Computed values

At the DD-r2SCAN level, Fe on La's site in hexagonal La2O3 in P-3m1 (net spin 7 μB at charge +2 and 6 μB at charge +1) (remark: such values missed their lab check) shows a photon energy of vertical emission on electron capture at charge +2, if radiative of 3.55 eV and a vertical photoionisation energy for electron release from charge state +1 of 5.97 eV.

According to HISS, Se_O in bixbyite indium(III) oxide in Ia3̄, no. 206 (net magnetization 0 μB (q = +2), 1 μB (q = +1)) (remark: one charge is never the lowest (negative U); the host also self-traps holes; such values missed their lab check) has a vertical optical emission energy, defect to valence band, charge +1 before capture of 0.45 eV.

According to r²SCAN, Rh_In in ZB indium(III) phosphide (net magnetization 1 μB (q = +1), 2 μB (q = 0)) (remark: the spin is unsure; such energies were too low in their lab check) has a photon energy of vertical emission on electron capture at charge +1, if radiative of 0.47 eV, a vertical photoionisation energy for electron release from charge state 0 of 0.75 eV, a vertical optical emission energy, defect to valence band, charge 0 before capture of 0.28 eV and a vertical photoionisation energy for hole release from charge state +1 of 0.56 eV.

According to r²SCAN, Ge_Si–Te_Si in diamond cubic silicon in Fd3̄m, no. 227 (net magnetization 0 μB (q = +2), 1 μB (q = +1)) (remark: such energies were too low in their lab check) has a photon energy of vertical emission on electron capture at charge +2, if radiative of 0.34 eV, a vertical photoionisation energy for electron release from charge state +1 of 0.38 eV, a vertical optical emission energy, defect to valence band, charge +1 before capture of 0.39 eV and a vertical photoionisation energy for hole release from charge state +2 of 0.44 eV.

At the HISS level, C_O in ordered Hf₀.₅Zr₀.₅O₂ in Pc, no. 7 (2Hf+2Zr-coordinated O site (mean 2.19 Å), net spin polarization 0 μB in the +2 charge state and 1 μB in the +1 charge state, +2 state taken in its metastable configuration) (remark: one charge is never the lowest (negative U); such values missed their lab check) shows a photon energy of vertical emission on electron capture at charge +2, if radiative of 1.71 eV and a vertical photoionisation energy for electron release from charge state +1 of 4.68 eV.

According to HSE, a vanadium dopant on a Hf site in hafnon (hafnium orthosilicate) (net magnetization 0 μB (q = +1), 1 μB (q = 0)) (remark: such energies were too low in their lab check) has a photon energy of vertical emission on electron capture at charge +1, if radiative of 5.23 eV, a vertical photoionisation energy for electron release from charge state 0 of 6.92 eV, a vertical optical emission energy, defect to valence band, charge 0 before capture of 0.33 eV and a vertical photoionisation energy for hole release from charge state +1 of 2.01 eV.

At the HISS level, B_C–Mg_Si in 4H-silicon carbide (hk pair with h on the Si sublattice and k on the C sublattice, net magnetic moment 1 μB when the charge is 0 and 0 μB when it is -1) (remark: one charge is never the lowest (negative U); such values missed their lab check) shows a photon energy of vertical emission on electron capture at charge 0, if radiative of 2.33 eV, a vertical photoionisation energy for electron release from charge state -1 of 3.22 eV, a vertical optical emission energy, defect to valence band, charge -1 before capture of 0.46 eV and a vertical photoionisation energy for hole release from charge state 0 of 1.35 eV.

According to HSE, Si_Al–Vac_N in wurtzite aluminum nitride (net magnetization 0 μB (q = +2), 1 μB (q = +1)) (remark: the pair isn't bound at some charges; such energies were too low in their lab check) has a photon energy of vertical emission on electron capture at charge +2, if radiative of 1.51 eV, a vertical photoionisation energy for electron release from charge state +1 of 3.34 eV, a vertical optical emission energy, defect to valence band, charge +1 before capture of 2.25 eV and a vertical photoionisation energy for hole release from charge state +2 of 4.09 eV.

At the r²SCAN level, Si_C–Hᵢ in cubic diamond (carbon) (spin magnetic moments of 0 and 1 μB in charge states +1 and 0, respectively, metastable in charge state +1) (remark: the pair isn't bound at some charges; such energies were too low in their lab check) shows a photon energy of vertical emission on electron capture at charge +1, if radiative of 1.01 eV, a vertical photoionisation energy for electron release from charge state 0 of 3.57 eV, a vertical optical emission energy, defect to valence band, charge 0 before capture of 0.79 eV and a vertical photoionisation energy for hole release from charge state +1 of 3.35 eV.

According to HISS, Mn on Ga's site next to interstitial H in wurtzite GaN in P63mc (net spin 3 μB at charge +2 and 4 μB at charge +1) (remark: the pair isn't bound at some charges; such values missed their lab check) has a photon energy of vertical emission on electron capture at charge +2, if radiative of 2.98 eV and a vertical photoionisation energy for hole release from charge state +2 of 1.08 eV.

At the r²SCAN level, Ti on Zn's site in zinc-blende ZnS in F-43m (net spin 0 μB at charge +2 and 1 μB at charge +1) (remark: such energies were too low in their lab check) shows a photon energy of vertical emission on electron capture at charge +2, if radiative of 1.77 eV, a vertical photoionisation energy for electron release from charge state +1 of 2.56 eV, a vertical optical emission energy, defect to valence band, charge +1 before capture of 0.15 eV and a vertical photoionisation energy for hole release from charge state +2 of 0.94 eV.

According to HISS, Cu on Zn's site in zinc-blende ZnSe in F-43m (net spin 1 μB at charge 0 and 0 μB at charge -1) (remark: such values missed their lab check) has a photon energy of vertical emission on electron capture at charge 0, if radiative of 1.91 eV, a vertical photoionisation energy for electron release from charge state -1 of 2.36 eV, a vertical optical emission energy, defect to valence band, charge -1 before capture of 0.50 eV and a vertical photoionisation energy for hole release from charge state 0 of 0.95 eV.